{"compound": "clean copper (111) surface", "system": "reaction RuO4 → RuO4* (between the inhibitors) at a full inhibitor layer of benzotriazole (bound by benzotriazole → C6H4N3* + ½ H2; 4.7 per nm²), less one molecule per cell,, 1.48 nm² cell", "method": "r2SCAN+rVV10", "remark": "not checked against measurements; the inhibitors move aside, over an unknown barrier; the top may be a constrained point on the way into the layer", "transition-state energy (relative to the separated reactants) [eV]": -0.54}
{"compound": "unsupported (001) nanosheet comprising 8 cationic layers of t-HfO2 (P42/nmc)", "system": "indexed on a 3.6 × 3.6 × 5.2 Å cell, with 2 H2O taken up on each face per 25 Å² cell", "method": "one-shot HSE06 on r2SCAN+rVV10 orbitals and geometries", "remark": "not checked against measurements; it may have no barrier to the lower form; sensitive to the arrangement of H; only metastable; the k-mesh can miss a band edge", "ionisation energy (mean of both faces) [eV]": 7.29, "electron affinity (mean of both faces) [eV]": 1.21, "calculated band gap (counting any surface states) [eV]": 6.08}
{"compound": "phosphosilicate glass (PSG) with P:Si = 1:8 (Si32P4O74 model)", "system": "reaction P-O + H2 → P-H + H-O of one molecule with one P-O bond, at one 1.58 Å bond picked for a low transition state, with the attacked P bonded to 4 O, and the leaving O to 1 P and 1 Si at an angle of 143° to the bond", "method": "r2SCAN+rVV10", "remark": "the glass is a bond-switching model; the highest of 2 saddles; the H passes by way of another atom; a higher saddle may lie on the way", "zero-point correction to the transition-state energy (relative to the free gas and the empty glass) [eV]": 0.11}
{"compound": "diamond cubic silicon", "space_group": "Fd-3m", "system": "substitutional Te atom, charge +1, spin 1/2, about Td symmetry, nucleus: Si with 3 Si at 2.34 Å and 1 Te at 2.65 Å, with the most spin, mean of 4 alike", "method": "HSE06", "remark": "probably depends on the cell's size; sensitive to the k-mesh", "net spin on the atom (in its Voronoi cell) [electrons]": 0.087, "net s spin on the atom (in its PAW sphere) [electrons]": 0.002, "net p spin on the atom (in its PAW sphere) [electrons]": 0.029}
{"compound": "Ge(100) slab with H surface coverage of 6.3 atoms per square nanometre, built from the bare p(2×2) surface with buckled dimers", "system": "removal of one surface atom as GeH2(g), 1.28 nm² cell", "method": "rev-vdW-DF2//r2SCAN+rVV10", "remark": "not checked against measurements; an upper bound", "removal energy (at the easiest site found, with any ligands taken from the surface) [eV]": 4.26}
{"compound": "gaseous ReO2H", "system": "name: hydridodioxorhenium", "method": "B2GP-PLYP-D3(BJ)//ωB97X-D3(BJ)", "remark": "not checked against measurements", "anion vertical detachment energy [eV]": 2.47}
{"compound": "the gas-phase reaction Zn(C2H5)(acac) → Zn(C2H5)(CH3) + CH3C(O)CHCO", "system": "acac: acetylacetonate", "method": "optB88-vdW//PBE0-D3(BJ)", "remark": "not checked against measurements", "reaction enthalpy at 298 K [kJ/mol]": 205.4}
{"compound": "Cl at the asymmetric 35.4° grain boundary (1 -4 1)/(-11 -4 5) (Σ27) in L12 Al3Sc", "system": "lowest arrangement found, 1.88 solute atoms per nm²", "method": "LAK + Landauer transport", "remark": "the same calculation in r2SCAN missed its lab check on pure metals' clean boundaries; the solute changed the boundary's structure; a lower structure may exist", "specific resistance added to the clean boundary's [fΩ m²]": 0.33, "specific resistance [fΩ m²]": 2.11, "mean electron reflection probability (incident from the (1 -4 1) grain) [%]": 55.1, "mean electron reflection probability (incident from the (-11 -4 5) grain) [%]": 54.0, "Landauer conductance per area [×10¹⁵ S/m²]": 0.2588}
{"compound": "SiF3-GeH3 + HO2⁻ reaction in aqueous solution (Si–Ge bond oxidation, SiGe cluster model)", "system": "3 further explicit waters, etchant at 1 mol/L, an alternative to the lowest path found, multistep oxidation", "method": "ωB97M-V/C-PCM//B3LYP-D4", "remark": "this method missed its lab check; rough, as a constrained structure stands in for a saddle; ωB97M-V's barriers for Ge and SiGe are far above those from measured etch rates", "Gibbs energy barrier at 25 °C (largest rise from the reactants or any minimum reached first) [kJ/mol]": 52.7}
{"compound": "surplus Ru atom in BPSG with three B and two P atoms per 14 Si atoms", "system": "mean over cells' lowest sites", "method": "PBEsol on r2SCAN geometries", "remark": "not checked against measurements; the glass is a bond-switching model; inside a band", "transition level above valence band (+3/+2) [eV]": -0.26}
{"compound": "gas-phase dissociative electron attachment e⁻ + Mo(iPrCp)2H2 → Mo(iPrCp)H2⁻ + iPrCp", "method": "ωB97M-V//ωB97X-D3(BJ)", "remark": "not checked against measurements; the double hybrid and the other functionals disagree; a ground state's spin is unsure", "thermochemical threshold energy at 0 K [eV]": 3.85}
{"compound": "gaseous As(OMe)⁺", "system": "doublet, cation of: methoxoarsenic", "method": "ωB97X-D3(BJ)", "As-O distance [Å]": 1.662}
{"compound": "gas-phase dissociation Mg(NH2)(OiPr)⁺ → Mg(OiPr) + NH2⁺", "method": "ωB97M-V//ωB97X-D3(BJ)", "remark": "not checked against measurements", "dissociation energy at 0 K [eV]": 6.09}
{"compound": "aqueous ligand exchange [GaCl(H2O)5]²⁺ + Cl⁻ → [GaCl2(H2O)4]⁺ + H2O", "method": "ωB97M-V/C-PCM//B3LYP-D4 with no outer waters", "remark": "the same calculation in ωB97M-V/SMD missed its lab check", "log10 of the binding constant at 25 °C": 13.6}
{"compound": "substitutional F on the O site in amorphous Ga-Zn-O (Ga:Zn = 1:5)", "system": "at an O site originally bonded to Ga at 1.82 Å, Zn at 1.96 Å, Zn at 2.02 Å, Zn at 2.38 Å", "method": "r2SCAN", "remark": "a learned potential made the glass; not checked against measurements; one site in one model", "reaction energy of filling the O vacancy (negative if favourable) (from ½F2, charge 0 when empty and +1 when filled, Fermi level at the conduction band minimum) [eV]": -4.15, "reaction energy of filling the O vacancy (negative if favourable) (from ½F2, charge +2 when empty and +1 when filled, Fermi level at the conduction band minimum) [eV]": -5.13}
{"compound": "a single F adatom on bare TiN(111), ending in Ti", "method": "rev-vdW-DF2", "remark": "the program warned about an electronic state", "distance to the nearest Ti atom (at its lowest site) [Å]": 2.14, "height above the clean surface's outermost atom (at its lowest site) [Å]": 1.28, "Bader charge (at its lowest site) [e]": -0.82, "magnitude of its Hirshfeld spin moment (at its lowest site) [μB]": 0.03}
{"compound": "non-crystalline InGaZnO4", "system": "O atom (bonded to 2 In and 1 Zn; 3.69 Å from the defect) at an O vacancy (charge 0; the missing O was bonded to 1 In, 1 Ga and 1 Zn; nearest metals Ga at 1.7 Å, Zn at 1.8 Å, In at 2.4 Å, Zn at 3.2 Å and In at 3.4 Å)", "method": "LAK on r2SCAN geometries", "remark": "such values missed their lab check; a learned potential made the glass", "quadrupole coupling C_Q of ¹⁷O [MHz]": 4.78}
{"compound": "tantalum", "space_group": "Im-3m", "system": "in tension along [111], other stresses relaxed", "method": "r2SCAN", "remark": "the structure may change to another form before the highest stress; past the first instability in r2SCAN", "distance between the Ta-Ta neighbours that the load stretches most (at 37.5% tensile strain) [Å]": 3.933, "distance between the Ta-Ta neighbours that the load stretches most (at 40% tensile strain) [Å]": 4.005, "distance between the Ta-Ta neighbours that the load stretches most (at 42.5% tensile strain) [Å]": 4.076}
{"compound": "cation-anion co-doped m-ZrO2 (P21/c), Y on 12.5% of cation sites, F on 6.25% of anion sites", "system": "stress-free, one quasi-random Zr28Y4O60F4 cell", "method": "HSE06", "remark": "not checked against measurements", "mean optical permittivity": 4.29}
{"compound": "clean RuAl(110)", "system": "C atom (bonded to 3 C, and to Ru of the surface) of intact adsorbed Ru(EtCp)2, coverage 1.00 per nm²", "method": "RPBE ΔSCF on r2SCAN+rVV10 geometries", "remark": "not checked against measurements; partly dissociated, with a bond stretched by over 18%; at best metastable, as a reacted form is lower", "core-level C 1s binding-energy shift (relative to C bonded to 3 C and Ru in gaseous Ru(EtCp)2, after adding the adsorbate-free surface's work function) [eV]": -0.95}
{"compound": "glassy SiO2", "system": "one Ar atom, at one cell's bottleneck, in a ring of 9 Si and 9 O atoms, centred 2.57 Å from the nearest atom of the undisturbed glass, closest contact Ar to O 2.78 Å, at the transition state", "method": "r2SCAN+rVV10", "remark": "a learned potential made the glass", "harmonic wavenumber of the guest with the glass held still (highest mode) [cm-1]": 180, "harmonic wavenumber of the guest with the glass held still (2nd highest mode) [cm-1]": 70}
{"compound": "reaction Ru(C2H5)Cp(CO)2* + O* → Ru(C2H5)Cp(CO)* + CO2* on Ru(0001)", "method": "r2SCAN+rVV10//rev-vdW-DF2", "remark": "the same calculation in rev-vdW-DF2 missed its lab check; the saddle is only one stage's, and another may be higher; DFT didn't follow the whole path", "activation barrier from the separately adsorbed reactants [eV]": 1.67}
{"compound": "interstitial H in amorphous In-Zn oxide (In:Zn = 1:5)", "system": "mean over samples", "method": "HISS", "remark": "a learned potential made the glass; not checked against measurements", "transition level below conduction band (+1/-1, between each charge's most stable site, counting only the hydride at -1) [eV]": -0.55}
{"compound": "gas-phase ligand exchange Ru(EtCp)(dmpd) + AlH3 → RuH(dmpd) + AlH2(EtCp)", "system": "dmpd: 2,4-dimethylpentadienyl", "method": "PBE0-D3(BJ)//ωB97X-D3(BJ)", "remark": "not checked against measurements; one step's saddle wasn't found in DFT", "transition-state enthalpy at 298 K (relative to the separated reactants, singlet path, step 1 of 2) [kJ/mol]": 34.3}
{"compound": "surface reaction Mo(CH2CHCH2)3_ads → Mo(CH2CHCH2)2_ads + CH2CHCH2_ads over Mo(110)", "method": "rev-vdW-DF2", "remark": "this method puts whole depositions too far uphill", "reaction energy (each species adsorbed separately) [eV]": -1.26}
{"compound": "reaction IrO(chd)* → Ir(chd)* + O* on Ir(211)", "system": "chd: 1,3-cyclohexadiene", "method": "rev-vdW-DF2", "remark": "this method missed its lab check; the saddle has no imaginary mode on a rigid slab", "activation barrier from the adsorbed reactant [eV]": 0.34}
{"compound": "monoclinic gallium oxide", "system": "substitutional Cr on the Ga site, on the Ga site with 6 O neighbours at a mean 2.00 Å, net spin 1 μB at charge +2 and 2 μB at charge +1, in a metastable form at charge +2", "method": "DD-r2SCAN", "remark": "may be a broken-symmetry spin state; such values missed their lab check", "emission width at 0 K (electron capture at charge +2) [eV]": 0.67}
{"compound": "YAuSi", "space_group": "P6_3/mmc", "system": "r2SCAN structure", "method": "LAK + Boltzmann transport with a constant relaxation time", "remark": "the same calculation in r2SCAN missed its lab check on Hall coefficients for a constant mean free path; the mean Hall coefficient's sign depends on the scattering that is assumed", "ordinary weak-field Hall coefficient at 295 K (negative if electron-like) (field along a) [×10⁻¹⁰ m³/C]": 3.93, "ordinary weak-field Hall coefficient at 295 K (negative if electron-like) (field along c) [×10⁻¹⁰ m³/C]": 20.5, "ordinary weak-field Hall coefficient at 295 K (negative if electron-like) (averaged over directions) [×10⁻¹⁰ m³/C]": 9.46}
{"compound": "aqueous conversion of [Cu(C2H3O2)(H2O)] (linear, singlet, ligand bound by 1 carboxyl O) to [Cu(C2H3O2)(H2O)2] (T-shaped, singlet, ligand bound by 1 carboxyl O)", "system": "balanced by liquid water; ligand, in any protonation state: acetate", "method": "r2SCAN-D4/SMD//B3LYP-D4 with no outer waters", "remark": "not checked against measurements", "standard Gibbs energy change at 25 °C [kJ/mol]": 0.5}
{"compound": "α-Al2O3", "space_group": "R-3c", "system": "Ce on Al's site", "method": "DD-RSH-CAM", "remark": "less sure for a partly filled d or f shell; the host's gap may be too wide; not checked against measurements", "transition level above valence band (+1/0) [eV]": 5.13, "transition level below conduction band (+1/0) [eV]": 4.85}
{"compound": "As in place of one Nb atom 3.3 Å below the Si-terminated NbSi2(10-12) surface", "method": "RPBE on rescaled rev-vdW-DF2 geometries", "remark": "the same calculation in rev-vdW-DF2 missed its lab check on pure metals; metastable, as a structure with a displaced host atom lies lower", "substitution energy (As taken from gaseous AsH3 minus 3/2 H2, Nb returned to solid Nb) [eV]": 3.57}
{"compound": "wurtzite gallium nitride", "space_group": "P6_3mc", "system": "substitutional Zn on the Ga site", "method": "DD-RSH-CAM", "distance from the Zn atom to its nearest neighbour, N (charge 0) [Å]": 1.98, "displacement of the Zn atom from the lattice site (charge 0) [Å]": 0.13, "distance from the Zn atom to its nearest neighbour, N (charge -1) [Å]": 2.02, "displacement of the Zn atom from the lattice site (charge -1) [Å]": 0.01}